Calculated properties

Q: What does RPBE give for monoclinic ordered Sn₀.₂₅Si₀.₇₅O₂ (C2) (remark: doubtful: it includes the strain energy of another functional's geometry)?
A: The formation energy is -2.27 eV/atom.

Task: estimate the GGA-PBEsol result for hexagonal NiAl (nickel monoaluminide) (P6₃/mmc).
Answer: ρλ along the c-axis 6.869 10⁻¹⁶ Ω m²

Task: estimate the r2SCANh result for rhombohedral TiHfPb₂O₆ (R3m).
Answer: calculated electronic band gap 3.85 eV

Task: estimate the vdW-DF-C09 result for orthorhombic cadmium diphosphide.
Answer: formation energy -0.06 eV/atom

Q: What does PBE+U give for orthorhombic FeAg₂As₂O₇ (Imma)?
A: The net magnetization is 0.00 μB/atom.

Task: estimate the HSE03 result for tetragonal Ti₂NdCsO₆ (P4/mmm).
Answer: largest atomic spin magnetic moment 2.837 Bohr magnetons

Task: estimate the GGA-PBE result for tetragonal LaAlO₃ (LAO) (I4/mcm) (+3% [001] uniaxial strain).
Answer: strain energy per atom 7.142 meV per atom and applied uniaxial stress (σ > 0 for tension) 6.767 GPa

Q: What does HSE03 give for SnSi7 (Pm)?
A: The calculated direct gap Eg,dir is 0.487 eV.